{"formula": "gas-phase dissociative ionization e⁻ + Ir(acac)(C4H6) → Ir(acac) + 1,3-C4H6⁺ + 2 e⁻", "case": "acac: acetylacetonato, ligand: butadiene", "xc": "r²SCAN-D4//ωB97X-D3(BJ)", "remark": "not checked against measurements", "thermochemical threshold energy at 0 K [eV]": 12.86}
{"formula": "gas-phase dissociative electron attachment e⁻ + Ge(OEt)4 → Ge(OEt)3 + OEt⁻", "xc": "B2GP-PLYP-D3(BJ)//ωB97X-D3(BJ)", "remark": "not checked against measurements", "thermochemical threshold energy at 0 K [eV]": 2.36}